{"compound": "CuAgZnGeS4", "space_group": "#82", "method": "DFT-LDA", "theoretical band gap E_g [eV]": 0.4}
{"compound": "HgMg5S3Se3", "space_group": "#156", "method": "HSE06 hybrid DFT", "minimum optical phonon frequency ω_min at the Γ point (imaginary modes negative) [cm-1]": 25.00}
{"compound": "ZrNiP", "space_group": "#187", "method": "GGA-PBEsol", "remark": "without LO-TO splitting", "highest-frequency Γ mode without LO–TO splitting [cm-1]": 442}
{"compound": "CaGe", "space_group": "#63", "method": "MACE-MPA-0 (machine-learned potential)", "average volume per atom [Å³/atom]": 25}